Computed values

formula & space group & system & functional & remark & result \\
\hline
dissociation of adsorbed HCOOH into CHOH* and O* on Ru(0001) bearing 1.3 1,5-cyclooctadiene per nm² & - & 1.59 nm² cell, cod: 1,5-cyclooctadiene & harmonic transition-state theory on optB88-vdW//rev-vdW-DF2 & the same calculation in rev-vdW-DF2 missed its lab check on clean surfaces' barriers & lg(k$_{fwd}$/s⁻¹) at 200 °C 4.8; lg(k$_{fwd}$/s⁻¹) at 300 °C 6.0; lg(k$_{fwd}$/s⁻¹) at 400 °C 7.0 \\
Al-doped m-Hf$_{0.25}$Zr$_{0.75}$O$_2$ (P21/c), 6.25 cat% Al, with 1.56% compensating O vacancies & - & fully relaxed, single Zr$_{23}$Hf$_7$Al$_2$O$_{63}$ SQS & LDA & not checked against measurements & one third of the trace of the optical dielectric tensor 5.09 \\
rutile titanium dioxide & - & Ru replacing Ti (Ru$_{\mathrm{Ti}}$), charge +1, spin 3/2, about D2h symmetry, nucleus: O with 3 Ti at 1.95 to 1.97 Å, 3.55 Å from the atom with the most spin, mean of 4 alike & r2SCAN on HSE06 geometries & - & ¹⁷O C$_Q$ 1.38 MHz; ∫(ρ↑ − ρ↓) dV over the atom's Voronoi cell 0.006 electrons \\
Langmuir–Hinshelwood step MoF$_6$* + B* → MoF$_5$* + BF* on the (321) surface of Mo precovered with 16.2 B per nm² & - & cell cross-section 1.11 nm^2 & optB88-vdW//rev-vdW-DF2 & the same calculation in rev-vdW-DF2 missed its lab check on clean surfaces' barriers; the search may have missed a lower arrangement of the layer & activation energy relative to the separately adsorbed reactants 1.23 eV \\
aqueous cleavage of the Si-O bond of Si(C(CH$_3$)$_3$)(OH)$_2$-OSiH$_3$ (a cluster model of a low-k film or a silane's monolayer) by HF & - & 3 extra explicit H2O, [etchant] = 1 M, associative pathway & PBE0-D3(BJ)/SMD//B3LYP-D4 & this method missed its lab check; the change with temperature is unreliable & common logarithm of the transition-state theory (TST) rate per bond per second in 1 molar etchant at 80 °C -0.7 \\
an uncharged 180° domain wall in an NbOI2-type monolayer of TiOCl2 & - & started between two chains, two walls per 2 cells & LDA & not checked against measurements; the wall may be at a saddle, and functionals differ widely & wall line energy γ$_{DW}$ (negative values indicate a preference for stripes) 0.29 meV/Å; max. polar off-centering between DWs divided by the monodomain value 1 \\
carbon & Fd$\bar{3}$m & Te-vacancy complex (Te$_{\mathrm{C}}$–V$_{\mathrm{C}}$), in the lowest-energy configuration along its migration path & HSE06 & depends on the cell's size; the same calculation in r2SCAN missed its lab check & Ω$_{rel}$ at q = 0 10.2 Å³ \\
Mo2C & Pbcn & interstitial O, most stable site, O next to 4 Mo, host C displaced off the lattice sites, O taken from H2O with release of H2 & r2SCAN & not checked against measurements; the lowest interstitial has a host atom off its site, which may take a high barrier to reach; in the undisturbed crystal it would dissolve less, bind to vacancies more strongly and perhaps move faster & E$_{sol}$ (no ZPE) 2.01 eV; ZPE-corrected solution energy 1.82 eV \\